DFT results

Ba1 O3 V1 (P21/m); BEEF-vdW; net magnetization 0.20 μ_B/atom
Hf1 N2 Si1 Zr4 (P-6m2), +2.4% biaxial strain in the (0001) plane; DFT-PBEsol; DOS within ~0.2 eV of E_F 0.627 states/eV per atom; total energy per atom referenced to zero strain 16.42 meV/atom; ⟨σ_∥⟩ (tension positive) 6.460 GPa
PdPtCu2O4 (P2/m); PBEsol+DMFT; largest persistent d-electron local moment in the paramagnet 0.566 Bohr magnetons; max. instantaneous d moment 0.971 Bohr magnetons; quasiparticle mass enhancement 2.065
O6 Pb2 Ti1 Zr1 (Pmm2), +1.5% biaxial strain in the (001) plane, other dimensions held; PBE0; computed bandgap energy 4.10 eV
CaCuFeGe2 (I-4m2); DFT-PBEsol (remark: not the ground state); computed bandgap energy 0.00 eV
Si1 Ti1 Zr1 (P4/nmm); DFT-PBEsol; formation energy from the elements -0.50 eV atom⁻¹
Al6PAs2Sb3 (P1), on the lattice of Ga6PAs2Sb3; rMS-RPBEl; computed bandgap energy 0.94 eV
YGeTaO6 (P-31m); SCAN+rVV10; cell volume per atom 12.1 Å³ per atom
Cd1 Pb4 S4 Se1 (R3m), on the lattice of Pb4GeS4Se; DFT (r2SCAN); computed bandgap energy 0.82 eV
Ta6 W1 (C2/m), +3% biaxial strain in the (010) plane; EAM (force field); total energy per atom referenced to zero strain 25.03 meV/atom; ⟨σ_∥⟩ (tension positive) 7.560 GPa
cubic LaFeO3; DFT (LDA); computed bandgap energy 0.00 eV
ordered InP0.5Sb0.5 (P-4m2), at 3 GPa; hybrid DFT (HSE06); DOS within ~0.2 eV of E_F 0.333 states/eV per atom; avg. Fermi velocity v_F 11.38 10⁵ m/s
Hf1 Mo7 (P4/mmm); DFT-PBEsol; computed bandgap energy 0.00 eV
Nb3Co3Cu4 (P3m1); optPBE-vdW; net magnetization 0.43 μ_B/atom
K2TeO4 (I4/mmm); SevenNet-0 (machine-learned potential); stiffness matrix element C44 22.17 GPa; polycrystalline Poisson's ratio ν (Hill average) 0.241; polycrystalline longitudinal sound velocity 5.315 km/s; S-wave velocity of the polycrystalline material 3.106 km/s; Debye temperature (elastic) 410.0 K
Fe2 O5 Y2 (P42/m); PBEsol+SOC; net magnetization 0.44 μ_B/atom